DFT results

Within HSE06 band edges on the r2SCAN+rVV10 line-up, an MFM capacitor at V = 0 (film: Pca21 ZrO₂ (001), both electrodes: VN (111) with N termination) (tFE = 8 cation layers, B1-VN strained to the FE lattice, abrupt monodomain model, P vs. cubic fluorite) (remark: this method missed its lab check; the electrode is strained by up to 5.0%; an electrode reconstructed) is found to have a p-type SBH (polarization into the interface) of 2.38 eV. the SrVO₃(001)/Pca2_1-Hf₀.₅Zr₀.₅O₂(001)/SrVO₃(001) heterostructure in short circuit with SrO electrode termination at both interfaces (8 cation planes thick, ordered alloy, cubic perovskite SrVO3 strained to fit the film, abrupt single-domain model, polarization counted from cubic fluorite) was studied in spin-polarized r2SCAN+rVV10 on geometries relaxed without spin (remark: the same calculation in HSE06 missed its lab check; the electrode is strained by up to 6.8%; sensitive to spin), where its p-type SBH (polarization into the interface) equals 2.05 eV.